Computed values

The band of the antisymmetric deformation of CH3 bonded to N (mixed with the antisymmetric deformation of CH3 bonded to C; scissor of CH2 bonded to C and N; 10 modes per cell) at the reacting site after the step Hf(NEtMe)4 → Hf(NEtMe)3* + NEtMe* on bare Si(100), with buckled dimers (p(2×2)) (1.2 nm² cell) was studied in r2SCAN+rVV10 (remark: the product may have lower forms), where its lowest harmonic normal-mode frequency within the band equals 1425 1/cm, its harmonic wavenumber of the highest mode in the band equals 1500 1/cm, its harmonic frequency (E ⊥ surface) equals 1454 1/cm and its band position (harmonic, electric vector parallel to the surface) equals 1461 1/cm.
The band of the antisymmetric C-H stretch of CH3 bonded to Si (4 modes per cell) at the reacting site after the step O-H* + SiMe2(NMe2)2 → O-SiMe2(NMe2)* + HNMe2 on α-cristobalite SiO2(101) with 4.9 single silanols per nm² (1.6 nm² cell) was studied in r2SCAN+rVV10 (remark: such values missed their lab check in r2SCAN+rVV10; the product may have lower forms), where its lowest harmonic normal-mode frequency within the band equals 3092 1/cm and its harmonic wavenumber of the highest mode in the band equals 3106 1/cm.